Calculated properties

* monoclinic AlIn₄AsN₂Sb₂ in Cm, no. 8: PET-OMat-S (machine-learned potential) (remark: doubtful: the cell and its end members may not have kept one structure) energy of mixing from In4AlAs3Sb2 and In4AlN3Sb2 in the Cm structure 61.73 meV/atom